Calculated properties

* polar orthorhombic (Pca21) HfO₂ with Mg on 3.12% of the cation sites and compensating vacancies on 1.56% of the O sites, (001) film at -3% biaxial strain, one quasi-random Hf31MgO63 cell, lowest unconstrained path found for polarization reversal in 32 formula units: r2SCAN+rVV10 volume per cation site (at the transition state) 31.89 Å³, calculated band gap (at the transition state) 4.36 eV
* Sc-doped wurtzite AlN with Sc on 41.7% of cation sites, confined to alternate (0001) planes, stress-free, Al28Sc20N48 cell, lowest unconstrained path found for polarization reversal in 48 formula units: r2SCAN+rVV10 volume per cation site (at the transition state) 24.28 Å³, c/a ratio (at the transition state) 1.570, calculated band gap (at the transition state) 3.48 eV
* Ti-doped t-ZrO₂ (P42/nmc, 6.25% Ti on cation sites), clamped to the polar phase's (111) plane at +3% biaxial strain, in its own lowest orientation, one quasi-random Zr30Ti2O64 cell: r2SCAN+rVV10 (remark: the tetragonal cell is distorted, and is tetragonal only on average) volume per cation site 34.36 Å³, mean in-plane stress (positive if tensile) 3.8 GPa
* wurtzite Al0.67Sc0.33N with B on 12.5% of the cation sites, stress-free, one quasi-random Al26Sc16B6N48 cell: r2SCAN+rVV10 volume per cation site 22.22 Å³, c/a ratio 1.510, mean internal parameter u 0.4077